At the SevenNet-l3i5 (machine-learned potential) level, HfTiGe2Si2 in C2, #5 (remark: without LO-TO splitting) shows a highest-frequency Γ mode without LO–TO splitting of 371 cm⁻¹.